PET-OMat-S (machine-learned potential) gives FeCoNi (space group Imm2) (ε_[010] = -1%, uniaxial) an E(ε) − E(0) of 0.353 meV/atom and a uniaxial tensile stress (negative in compression) of -1.012 GPa.